β-cristobalite SiO₂ in No. 122, biaxially strained by +4.5% in the (100) plane / DFT-PBEsol / calculated band gap 5.39 eV; vs lab value: unstrained SiO2 (amorphous, fused silica): band gap = 8.9 eV
TaPt₂ in No. 63, +1.5% strain along [100], no Poisson relaxation / DFT (r2SCAN) / calculated band gap 0.00 eV
ScGa₂AlN₄ in No. 65 / evGW0@r²SCAN / calculated band gap 1.50 eV
MgTi₂B₆ in No. 191 / hybrid DFT (HSE06) / calculated band gap 0.00 eV
LiZrRhSn in No. 216, biaxially strained by -0.75% in the (001) plane / LDA (VWN) / calculated band gap 1.32 eV
LaScSe₂O₂ in No. 41 / DFT (r2SCAN) / calculated band gap 0.71 eV
KAuSe₂O₈ in No. 2, constrained to the RbAuSe₂O₈ lattice / DFT-PBEsol / calculated band gap 2.08 eV
NaAu₃ZrSe₄ in No. 215 / LDA+SOC / calculated band gap 0.00 eV